r²SCAN+rVV10 predicts that Fe2CuAuP2 [Cm, no. 8] has a mean atomic volume of 12.4 Å³ per atom.
r²SCAN+U predicts that Mg11Mn8Fe2Ge8VO40 [R-3m, no. 166] has an incompressibility of 174 GPa.